Cd2Zn3S2Se3 in R3m, (11-20) surface, 4.0 Å film by HSE -> surface energy 0.3 J/m2
RuCo2Ni in P4/mmm by HSE -> density of states within about 0.4 eV of the Fermi level 0.392 states/eV per atom, spin polarisation near the Fermi level -43.52 %, largest spin moment on one atom 2.182 μB
S2 Sc3 Te2 in C2/m, #12 by GGA-PBEsol -> energy of formation -1.6 eV/atom
Co1 Cu5 Y6 in Immm, #71, (001) slab, 14.4 Å film by r²SCAN -> density of states within about 0.2 eV of the Fermi level 0.709 states/eV per atom